We ran rev-vdW-DF2 on the bond-breaking step CHCHCHCHCHCCHCH* → CHCHCHCHCCHCH* + CH* on η2-CuAl(001) (b < c < a) terminated in Al/Cu and found that its d(C–C) at the saddle point for the bond being cleaved is 2.06 Å, its rigid-slab imaginary frequency at the first-order saddle point, given as a positive number is 444 1/cm, its Bader charge on the adsorbate in the transition state (net) is -3.84 e and its ZPE correction to the forward barrier is -0.07 eV.